Computed values

transition-state theory on rev-vdW-DF2//r²SCAN+rVV10 run on clean (100)-oriented TiN surface, reaction [C6H6N]* + ZrCp(NMe2)3 → NMe2* + [C6H6N]Zr(C5H5)(NMe2)2 (ZrCp(NMe2)3 = (cyclopentadienyl)tris(dimethylamido)zirconium) at a full inhibitor layer of aniline (bound by aniline → C6H6N* + ½ H2; 4.5 per nm²), 10 Pa gas pressure, 1.78 nm² cell (remark: not checked against measurements; from a constrained structure, not a true saddle; its electronic state is in doubt; the final products' energy is unknown; with estimated vibrations) finished: log10(net TOF / s⁻¹) at 150 °C, without competing reactions = -71.7, log10(net TOF / s⁻¹) at 250 °C, without competing reactions = -59.3, log10(net TOF / s⁻¹) at 350 °C, without competing reactions = -50.9
transition-state theory on r²SCAN+rVV10 run on OH-terminated amorphous Al₂O₃ (7.2 OH nm⁻²), reaction O-[C4H12NSi]* + WF6 → O-WF5* + [C4H12NSi]F at a full inhibitor layer of bis(dimethylamino)dimethylsilane (bound by SiMe2(NMe2)2 + H* → SiC4H12N* + C2H7N; 1.8 per nm²), 10 Pa gas pressure, 1.11 nm² cell (remark: not checked against measurements; an unconfirmed saddle; one patch of a glass that a learned potential made; the slab has a lower form; with estimated vibrations) finished: log10(net TOF / s⁻¹) at 400 °C, without competing reactions = -7.6, log10(net TOF / s⁻¹) at 550 °C, without competing reactions = -6.4
transition-state theory on optB88-vdW//r²SCAN+rVV10 run on amorphous HfO2 with 6.7 OH per nm², reaction Hf(NMe2)4 → HfC8H24N4(H)* (in which the surface's O-H bond parts, with what it took from the surface in brackets; Hf(NMe2)4 = tetrakis(dimethylamido)hafnium) at a full inhibitor layer of HCOOH (bound by HCOOH + OH* → CHO2* + H2O; 6.7 per nm²), less one molecule per cell,, 1.19 nm² cell, gas at 10 Pa (remark: not checked against measurements; an unconfirmed saddle; one patch of a glass that a learned potential made; the product can fall back, so it assumes a further step that takes 1 s; with estimated vibrations) finished: log10(net TOF / s⁻¹) at 150 °C, without competing reactions = -7.8, log10(net TOF / s⁻¹) at 250 °C, without competing reactions = -10.3, log10(net TOF / s⁻¹) at 350 °C, without competing reactions = -12.0
transition-state theory on ωB97M-V//r²SCAN+rVV10 run on amorphous Si₂N₂O with surface coverages of 1.7 nm⁻² for NH₂, 3.4 nm⁻² for OH and 3.4 nm⁻² for NH, reaction O-H* + Hf(MeCp)2Me(OMe) → O-Hf(MeCp)2Me* + MeOH (Hf(MeCp)2Me(OMe) = methoxo(methyl)bis(methylcyclopentadienyl)hafnium), 10 Pa gas pressure, 1.18 nm² cell (remark: r2SCAN+rVV10 missed its lab check on sticking probabilities; its edge-sharing tetrahedra may be unusually reactive; one patch of a glass that a learned potential made; the slab has a lower form) finished: log10(net TOF / s⁻¹) at 150 °C, without competing reactions = 2.5, log10(net TOF / s⁻¹) at 250 °C, without competing reactions = 1.3, log10(net TOF / s⁻¹) at 350 °C, without competing reactions = 0.5, log10(net TOF / s⁻¹) at 450 °C, without competing reactions = -0.1
transition-state theory on optB88-vdW//r²SCAN+rVV10 run on clean (111) facet of Cu, reaction Hf(OiPr)4 → Hf(OiPr)3* + OiPr* (Hf(OiPr)4 = tetraisopropoxohafnium) at a full inhibitor layer of acetic acid (bound by AcOH → C2H3O2* + ½ H2; 6.7 per nm²), less one molecule per cell,, 10 Pa gas pressure, 1.48 nm² cell (remark: not checked against measurements; the inhibitors move aside, over an unknown barrier; the product can fall back, so it assumes a further step that takes 1 s; with estimated vibrations) finished: log10(net TOF / s⁻¹) at 150 °C, without competing reactions = -14.6, log10(net TOF / s⁻¹) at 250 °C, without competing reactions = -14.8, log10(net TOF / s⁻¹) at 350 °C, without competing reactions = -14.9
transition-state theory on rev-vdW-DF2//r²SCAN+rVV10 run on clean (110) facet of W, reaction HfCl4 → HfCl3* + Cl* at a full inhibitor layer of 1,2-ethanedithiol (bound by ethanedithiol → C2H5S2* + ½ H2; 3.4 per nm²), less one molecule per cell,, 10 Pa gas pressure, 1.48 nm² cell (remark: not checked against measurements; an unconfirmed saddle; the product can fall back, so it assumes a further step that takes 1 s; with estimated vibrations) finished: log10(net TOF / s⁻¹) at 150 °C, without competing reactions = -4.2, log10(net TOF / s⁻¹) at 250 °C, without competing reactions = -3.3, log10(net TOF / s⁻¹) at 350 °C, without competing reactions = -2.7
transition-state theory on optB88-vdW//r²SCAN+rVV10 run on clean (0001) facet of Ru, reaction HfCp2Me2 → C12H15Hf* + H* (by C-H scission; HfCp2Me2 = bis(cyclopentadienyl)dimethylhafnium) at a full inhibitor layer of acetic acid (bound by AcOH → C2H3O2* + ½ H2; 7.6 per nm²), less one molecule per cell,, 10 Pa gas pressure, 1.57 nm² cell (remark: not checked against measurements; a higher saddle may lie on the way; a product has no bond to the surface, and might desorb; from a constrained structure, not a true saddle; includes a rearrangement of the surface; other bonds change too; the inhibitors move aside, over an unknown barrier; with estimated vibrations) finished: log10(net TOF / s⁻¹) at 150 °C, without competing reactions = -31.0, log10(net TOF / s⁻¹) at 250 °C, without competing reactions = -25.7, log10(net TOF / s⁻¹) at 350 °C, without competing reactions = -22.1
transition-state theory on r²SCAN+rVV10 run on clean (110) facet of Mo, reaction C4H10O3P* → C4H10O2P* + O* at a full inhibitor layer of butylphosphonic acid (bound by BuPO3H2 → PC4H10O3* + ½ H2; 5.9 per nm²), cell footprint 1.54 nm² (remark: this method missed its lab check on layers' densities and losses; a structure isn't fully relaxed; faster ways of decomposing weren't searched; other bonds change too; the product can fall back, so it assumes a further step that takes 1 s; the products may lie far above their lowest places; with estimated vibrations) finished: log10(net TOF / s⁻¹) at 350 °C, without competing reactions = -1.1, log10(net TOF / s⁻¹) at 450 °C, without competing reactions = -0.7